DFT results

Compound & Symmetry & Functional & Compression modulus [GPa] \\
\hline
Pb2Mg2SeSTe2 & Pm & PET-MAD-S 1.6 (machine-learned potential) & 42 \\
Nb3W4Mo & P4/mmm & DFT-PBEsol & 263 \\